{"compound": "reaction Ti(N(CH3)2)3(Cp)* → Ti(CH3NCH2)(N(CH3)2)2(Cp)* + H* on Si-terminated C54-TiSi2(111) precovered with 4.4 I per nm²", "system": "slab area 1.82 × 10⁻¹⁴ cm² per cell", "method": "harmonic transition-state theory on RPBE//rev-vdW-DF2", "remark": "may be too fast, as any rise to the separated fragments isn't counted", "log10 of the reactive sticking coefficient at 300 °C, neglecting site blocking by the layer": -24.1}
{"compound": "hafnon (hafnium orthosilicate)", "system": "complex formed by Si-site Al and Hf-site Ti, charge 0, spin 1/2, about Cs symmetry, nucleus: Si with 4 O at 1.63 Å, 3.19 Å from the atom with the most spin", "method": "r2SCAN on HSE06 geometries", "N↑ − N↓ in the atom's Voronoi cell [electrons]": -0.002}
{"compound": "magnesium solute at the Σ7 CSL symmetric tilt boundary (321)[-111] in fcc rhodium", "system": "area per solute atom of 0.81 nm²", "method": "GGA-PBEsol", "remark": "only its sign in r2SCAN was checked against measurements", "solute-induced change in the work of separation per solute atom in the Rice-Wang model, lowest-energy site on either fracture surface (negative = embrittling) [eV]": -1.26}
{"compound": "complex of hydrogen with silicon-site boron close to where SiO2 meets (001)-oriented Si", "system": "depth in Si = 0.6 Å, relative to interface 1", "method": "TASK", "remark": "one site in one model; a metastable level in HSE06; the same calculation in HSE06 missed its lab check", "energy of the -1/-2 charge transition level above the valence-band maximum of silicon [eV]": 0.89}
{"compound": "bare monoclinic ZrO2(001)", "system": "ordered monolayer of the carboxylic acid C19H38O2 (R-COOH → RCOO* + H*, R = octadecyl, H* on a surface anion)", "method": "optB88-vdW on rev-vdW-DF2 geometries", "remark": "this kind of calculation missed its lab check; at one density or more, includes a rearrangement of the surface", "surface density that minimises the energy per molecule, of the two values 2.48 and 3.73 [molecules/nm²]": 3.73}
{"compound": "3C-SiC", "space_group": "F-43m", "system": "P on Si's site next to a vacancy of Si, 3C polytype, charge -1, spin 1, about Cs symmetry, nucleus: Si with 4 C at 1.83 to 1.91 Å, 3.66 Å from the atom with the most spin, mean of 2 alike", "method": "PBEsol on HSE06 geometries", "remark": "the isotropic part lacks core polarization", "isotropic hyperfine interaction with the ²⁹Si nucleus [MHz]": 8.00, "anisotropic part b of the silicon-29 hyperfine interaction (where A∥ = a + 2b) [MHz]": -0.42}
{"compound": "amorphous In-Ga-Zn-O (In:Ga:Zn = 1:1:2)", "system": "In atom (neighbours O at 2.11, 2.12, 2.14, 2.18, 2.19 and 2.30 Å; nearest metal In at 3.08 Å), defect-free, melt-quenched sample 7", "method": "r2SCAN ΔSCF", "remark": "not checked against measurements; a learned potential made the glass", "In 3d XPS binding energy shift vs. the mean over In atoms in the defect-free film [eV]": -0.48}
{"compound": "c-indium sesquioxide", "system": "complex formed by In-site Hf and an interstitial F atom, charge 0, on the In site with 6 O at 2.13 to 2.23 Å, atom: F with 1 Hf at 2.10 Å, 2 In at 2.21 to 2.27 Å and 6 O at 2.35 to 2.69 Å, part of the defect", "method": "HSE06 ΔSCF on r2SCAN geometries", "remark": "such values missed their lab check, which had only other elements", "F 1s core-level binding energy shift relative to substitutional F on the O site in charge state +1 [eV]": -1.24}
{"compound": "amorphous In-Zn oxide (In:Zn = 1:5)", "system": "In atom (bonded to 6 O; 2.70 Å from the defect) at interstitial H (charge +1; as a hydroxyl; nearest metals Zn at 2.4 Å, Zn at 2.4 Å, Zn at 2.5 Å, In at 2.7 Å and Zn at 2.7 Å)", "method": "r²SCAN", "remark": "not checked against measurements; a learned potential made the glass; without the cell's charged background, about 0.2 eV higher per unit of positive charge; with the core hole its sign may differ", "In 1s binding energy shift without final-state effects, relative to the In average in the defect-free film [eV]": 0.39, "initial-state In 1s core-level shift (CLS) from the same atom's binding energy in the pristine structure [eV]": 0.38}
{"compound": "CoAl", "space_group": "Pm-3m", "system": "interstitial Br, under 1 bar each of HBr and H2, if no compound forms", "method": "r2SCAN+rVV10 on rescaled r2SCAN geometries", "remark": "not checked against measurements; run without spin, though r2SCAN would give the crystal moments; the small cell strains the interstitial, raising its energy", "log10 of the bromine solubility (atoms per host atom) at 100 °C": -153.1, "log10 of the bromine solubility (atoms per host atom) at 400 °C": -87.1, "log10 of the bromine solubility (atoms per host atom) at 800 °C": -56.4}
{"compound": "reactant complex (RC) of the oxidative addition CoH(PF3)3(g) + NH3(g) → CoH2(NH2)(PF3)3(g)", "system": "S = 0", "method": "PW6B95-D3(BJ)//ωB97X-D3(BJ)", "remark": "not checked against measurements", "298 K enthalpy referenced to the isolated reactants [kJ mol⁻¹]": -129.3}
{"compound": "dicobalt hexacarbonyl tert-butylacetylene adsorbed on α-cristobalite SiO2(101) with 4.9 F per nm²", "system": "coverage 0.61 per nm², intact", "method": "HSE06-D3//r2SCAN+rVV10", "remark": "not checked against measurements", "E_ads (negative for stable adsorption) [eV]": -0.74}
{"compound": "freestanding (001)-oriented HfO2 thin film 6 cation layers thick, cut from the ferroelectric orthorhombic Pca2_1 phase", "system": "bulk polarization along c, both surfaces with 1 H2O adsorbed apiece per 26 Å² cell, surface polarity assigned as cleaved", "method": "PBEsol on r2SCAN+rVV10 geometries", "remark": "not checked against measurements; the film left that phase as it relaxed, and what it became depends on the search; sensitive to the arrangement of H", "vacuum level difference between the polar faces (positive minus negative) [eV]": -0.45}
{"compound": "atomic H adsorbed on Al/Ni-terminated NiAl(110) precovered with 2.4 acac per nm²", "system": "1.64 nm² cell, acac: acetylacetonate", "method": "r2SCAN+rVV10//rev-vdW-DF2", "remark": "the same calculation in rev-vdW-DF2 missed its lab check on clean surfaces; the layer rearranges into a lower form than its reference; the clean surface's cell may differ in width", "shift in adsorption energy vs. the clean surface (positive if weaker) [eV]": -0.11}
{"compound": "Hhfac(ads) → hfac(ads) + H(ads) on Ir(100)", "system": "Hhfac: hexafluoroacetylacetone (enol), hfac: hexafluoroacetylacetonate", "method": "RPBE//rev-vdW-DF2", "activation energy from the adsorbed reactant [eV]": 0.83, "ETS relative to the gas-phase reactant [eV]": 0.42}
{"compound": "Si dangling bond (two Si and one O back bonds) near the interface of HfO2 on Si(001) with a SiO2 interlayer", "system": "0.6 Å into the Si from interface 1, the upper (001) face of Si against SiO2, total charge +1, reaction: Si-H → bare Si + H in a nearby bond", "method": "HSE", "remark": "one path at one site in one model; the products have a lower arrangement; this method missed its lab check", "final-state total energy relative to the neutral passivated site plus a hole at the Si valence-band top [eV]": 1.84}
{"compound": "rhodium silicide", "space_group": "Pnma, No. 62", "system": "interstitial Ag atom", "method": "PBEsol on r2SCAN geometries", "remark": "not checked against measurements; it pushes an atom of Rh off its site", "solution energy of Ag relative to bulk Ag [eV]": 4.09}
{"compound": "amorphous In-Ga-Zn oxide (In:Ga:Zn = 2:3:1)", "system": "O atom (bonded to 2 In and 1 Ga at 1.90 to 2.10 Å), defect-free, quenched sample 4", "method": "LAK on r2SCAN geometries", "remark": "such values missed their lab check; a learned potential made the glass", "electric quadrupole coupling constant C_Q of the O-17 nucleus [MHz]": 5.78}
{"compound": "gallium(III) nitride", "system": "complex formed by Ga-site Be and Ga-site Fe, most stable geometry for each charge state", "method": "DD-r2SCAN", "remark": "not checked against measurements", "defect relaxation volume for q = 0 [Å³]": -3.3, "slope of the defect formation energy versus biaxial strain in the (001) plane (tensile positive) for charge state 0 [meV/%]": 37, "minimum ∂E_form/∂ε over orientations, uniaxial tension along [100] with lateral relaxation, charge state 0 [meV/%]": 2, "highest slope of formation energy vs. tensile strain among defect orientations, uniaxial stress along [100], charge 0 [meV/%]": 34}
{"compound": "amorphous In-Ga-Zn oxide (In:Ga:Zn = 1:4:1)", "system": "O atom (bonded to 1 In and 2 Ga; 2.49 Å from the defect) at interstitial H (charge +1; as a hydroxyl; nearest metals Ga at 2.3 Å, Zn at 2.3 Å, Ga at 2.4 Å, Ga at 2.5 Å and In at 2.8 Å)", "method": "r²SCAN", "remark": "not checked against measurements; a learned potential made the glass; without the cell's charged background, about 0.2 eV higher per unit of positive charge; with the core hole its sign may differ", "O 1s binding energy shift without final-state effects, relative to the O average in the defect-free film [eV]": -0.07, "initial-state O 1s core-level shift (CLS) from the same atom's binding energy in the pristine structure [eV]": 0.24}
{"compound": "As vacancy near the Al2O3/Ga-terminated GaAs(001) interface", "system": "GaAs side of interface 1 (upper cation-terminated (001) face, against Al2O3), 1.7 Å deep, coordinated by 4 Ga", "method": "TASK", "remark": "one site in one model; one charge is only metastable; the defect moves or rebonds away from this site; includes a wider rearrangement of the stack; a lower state of another sort isn't counted; not converged with the cell's size; the same calculation in HSE06 missed its lab check", "ε(+2/+1) − E_VBM, GaAs [eV]": -0.29}
{"compound": "amorphous gallium zinc oxide with an atomic Ga:Zn ratio of 1:2", "system": "O atom (neighbours Zn at 1.91 Å (which has 4 O), Zn at 1.96 Å (3 O), Zn at 2.00 Å (4 O), Zn at 2.14 Å (4 O); 2.91 Å from the defect) at an O vacancy (charge +2; the missing O was bonded to 3 Zn; nearest metals Zn at 1.8 Å, Zn at 1.9 Å, Ga at 3.0 Å, Ga at 3.1 Å and Ga at 3.2 Å), broadened by 1 eV, energy scale aligned to the experimental peak of ZnO", "method": "r2SCAN with half a core hole", "remark": "such values missed their lab check; a learned potential made the glass; includes a lasting rearrangement of the glass", "E_onset (O K-edge, σ = 0.25 Mb) [eV]": 531.81, "O K-edge XAS centroid (528–548 eV) [eV]": 538.86, "O K-edge XAS peak position (1st of 3 peaks) [eV]": 534.4, "energy of the 2nd of 3 peaks in the O K-edge XANES [eV]": 541.8, "O K-edge absorption peak energy (3rd of 3 peaks) [eV]": 544.4}
{"compound": "porous carbon-doped oxide (SiCOH) with a methyl-to-silicon ratio of 2:3 (Si27C18O45H54 supercell)", "system": "reaction Si-CH3 + CH3OH → Si-OCH3 + CH4 of one molecule with one Si-CH3 bond, for one 1.84 Å Si–C bond selected for low transition-state energy, attacked Si coordinated by 3 O and 1 C, leaving C by 3 H and 1 Si, at 111°, 111° and 112° to the breaking bond", "method": "r2SCAN+rVV10", "remark": "this method missed its lab check on reaction energies; the glass is a bond-switching model", "reaction energy (relative to the gas-phase molecule and pristine glass, by-product in the gas phase, negative if exothermic) [eV]": -1.28}
{"compound": "the gas-phase protolysis Sn(CH3)(OH)3 + H2O → Sn(OH)4 + CH4", "method": "r2SCAN-D4//ωB97X-D3(BJ)", "remark": "the same calculation in ωB97M-V missed its lab check on activation energies", "H(TS) − H(separated reactants) at 298 K on the singlet (S = 0) surface [kJ mol⁻¹]": 102.4}
{"compound": "hexagonal La2O3", "space_group": "P-3m1", "system": "Ge on La's site next to N on O's site, charge +3, spin 1/2, on the O site with 4 La at a mean 2.39 Å, about C1 symmetry, nucleus: La with 7 O at 2.30 to 2.82 Å, 3.64 Å from the atom with the most spin", "method": "r2SCAN on HSE06 geometries", "N↑ − N↓ in the atom's Voronoi cell [electrons]": 0.004}
{"compound": "ZnSe (F-43m) with N on 6.25% of the Se sites (1.4×10²¹ cm⁻³)", "system": "periodic array of neutral dopants, at the undoped r2SCAN lattice, no spin-orbit coupling", "method": "LAK on r2SCAN geometries", "remark": "the same calculation in HSE06 missed its lab check", "computed doped-minus-undoped band gap difference using the host-like band edges [eV]": -0.301}
{"compound": "substitutional B at the Ge dangling-bond position (2 Ge + 1 O back bonds) near GeO2/Ge(001)", "system": "depth in Ge = 0.8 Å, relative to interface 1", "method": "HSE", "remark": "one site in one model; not checked against measurements", "passivation reaction energy (negative if exothermic) exchanging atoms with α-rhombohedral B and Ge (Fermi level at mid-gap of Ge) [eV]": -0.74}
{"compound": "gas-phase ligand exchange Ti(N(CH3)2)2Cl2 + Al(CH3)3 → Ti(N(CH3)2)2(CH3)Cl + Al(CH3)2Cl", "method": "PBE0-D3(BJ)//ωB97X-D3(BJ)", "remark": "not checked against measurements", "enthalpy change from reactants to products at 298 K [kJ mol⁻¹]": 23.5}
{"compound": "clean Ru(0001) single-crystal surface", "system": "ordered monolayer of the phosphonic acid C18H39O3P (R-PO(OH)2 → RPO3H* + ½ H2, R = octadecyl), grafting density 4.54 molecules/nm², 2 per simulation cell", "method": "BEEF-vdW on rev-vdW-DF2 geometries", "remark": "this kind of calculation missed its lab check; such changes were mostly too negative", "change in work function after coating (Δφ) [eV]": -2.47}
{"compound": "C-doped antipolar Pbca ZrO2 (3.12% of anion sites) with charge-compensating vacancies on 3.12% of the O sites", "system": "relaxed lattice, Zr32C2O60 simulation cell", "method": "r2SCAN+rVV10", "effective number of nearest neighbors of Zr": 6.6, "mean bond distance of Zr to its bonded neighbours [Å]": 2.152, "effective number of nearest neighbors of O": 3.4, "mean bond distance of O to its bonded neighbours [Å]": 2.149, "effective number of nearest neighbors of C": 3.9, "mean bond distance of C to its bonded neighbours [Å]": 2.176}
{"compound": "Ag in place of one Mo atom 4.6 Å below the Mo(100) surface", "method": "r2SCAN+rVV10 on rescaled rev-vdW-DF2 geometries", "remark": "the same calculation in rev-vdW-DF2 missed its lab check on pure metals", "substitution energy of Ag for Mo relative to bulk Ag and bulk Mo [eV]": 2.17}
{"compound": "gas-phase ligand-exchange reaction Ga(CH3)3 + SiF4 → Ga(CH3)2F + SiF3CH3", "method": "r2SCAN-D4//ωB97X-D3(BJ)", "remark": "not checked against measurements", "enthalpy change from reactants to products at 298 K [kJ mol⁻¹]": -3.3}